Simulation summary

EuSeO$_{3}$ (R3m, rhombohedral) by r2SCAN → calculated density 5.89 g/cc, atomisation energy per atom 4.50 eV/atom
U$_{2}$WC$_{3}$ (P6$_{3}$/mmc, hexagonal) by r2SCAN → calculated density 14.80 g/cc, energy relative to competing phases 108 meV atom⁻¹, atomisation energy per atom 7.19 eV/atom, electronic density of states at the Fermi level N(E$_{F}$) 0.41 per eV per atom
Hf$_{2}$ZrBeN (Cmcm, orthorhombic) by r2SCAN → calculated density 10.02 g/cc, energy relative to competing phases 4 meV atom⁻¹, atomisation energy per atom 6.31 eV/atom, electronic density of states at the Fermi level N(E$_{F}$) 0.69 per eV per atom
GdRu$_{2}$Si$_{2}$ (I4/mmm, tetragonal) by r2SCAN+rVV10 → calculated density 8.32 g/cc, energy relative to competing phases -164 meV atom⁻¹, atomisation energy per atom 6.40 eV/atom, electronic density of states at the Fermi level N(E$_{F}$) 0.46 per eV per atom
Ce(CO3)F (P-62m) by r2SCAN → calculated density 4.98 g/cc, energy relative to competing phases 23 meV atom⁻¹, atomisation energy per atom 6.37 eV/atom [lab value: Ce(CO3)F (bastnaesite, P-62c): density = 4.948 g/cm³]
tungsten(IV) telluride (Pnma, orthorhombic) by PBE → calculated density 8.27 g/cc, energy relative to competing phases -71 meV atom⁻¹, atomisation energy per atom 4.51 eV/atom, electronic density of states at the Fermi level N(E$_{F}$) 0.166 per eV per atom [lab value: WTe2 (Pmn21): density = 9.43 g/cm³]
Y$_{2}$RuIrGa$_{2}$ (P2$_{1}$/m, monoclinic) by PBE → calculated density 8.78 g/cc, atomisation energy per atom 5.32 eV/atom, electronic density of states at the Fermi level N(E$_{F}$) 0.73 per eV per atom
VMnFeGe (F-43m, cubic) by r2SCAN → calculated density 7.49 g/cc, atomisation energy per atom 4.23 eV/atom, electronic density of states at the Fermi level N(E$_{F}$) 0.83 per eV per atom
AgAuBr$_{4}$ (C2/c, monoclinic) by r2SCAN+rVV10 → calculated density 6.42 g/cc, energy relative to competing phases 42 meV atom⁻¹, atomisation energy per atom 2.40 eV/atom
HfSe4 (C2/c), no spin by r2SCAN+rVV10 → calculated density 6.40 g/cc, atomisation energy per atom 4.35 eV/atom
La$_{2}$CrOI$_{6}$ (P2$_{1}$/m, monoclinic) by r2SCAN+U → calculated density 3.72 g/cc, energy relative to competing phases 101 meV atom⁻¹
tetragonal rubidium hexabromotellurate(IV) by r2SCAN+rVV10 → calculated density 4.21 g/cc, energy relative to competing phases -83 meV atom⁻¹, atomisation energy per atom 2.64 eV/atom